Computed values

DFT-r2SCAN predicts that Cs₈Ga₅H₁₅ in Fd3̄ has an electron effective mass of 2.60 m_e.
r2SCAN+U gives MnTiSb₂O₈ in Cmmm an electron effective mass of 0.56 m_e.
r2SCAN+rVV10 gives C₂H₄LiN₅O₆ in C2/c an electron effective mass of 4.60 m_e.
r2SCAN+rVV10 gives Ca₄Bi₂O in P2₁/m an electron effective mass of 0.14 m_e.
DFT-r2SCAN predicts that Tl₂SrSnO₆ in R3 has an electron effective mass of 0.24 m_e.
r2SCAN+rVV10 predicts that C₁₁H₁₂ClNO₄ in P1̄ has an electron effective mass of 9.30 m_e.
DFT-r2SCAN predicts that Na2Mg3(SO4)3(OH)2·4H2O in Cmc21 has an electron effective mass of 0.55 m_e.
r2SCAN+U gives CaCrF₆ in R3̄ an electron effective mass of 10.00 m_e.
r2SCAN+rVV10 gives Rb2CeP2S7 in C2 an electron effective mass of 22.00 m_e.
r2SCAN+rVV10 predicts that KP2HS6 in C2/c has an electron effective mass of 0.85 m_e.
r2SCAN+rVV10 gives C₆H₈O₄ in P1 an electron effective mass of 2.80 m_e.
r2SCAN+rVV10 gives K₂Yb₂BiP in P4mm an electron effective mass of 0.84 m_e.